We ran HISS on Si substituting for C close to the interface between SiO₂ and 4H-SiC(112̄0) (on the 4H-SiC side, 2.0 Å from interface 1, site with 4 Si nearest neighbors) (remark: one site in one model; shallow levels aren't counted; includes a wider rearrangement of the stack) and found that its most stable defect charge state at the valence-band edge of 4H-SiC is 2 e and its thermodynamically stable charge state with the Fermi level at the 4H-SiC CBM is -1 e.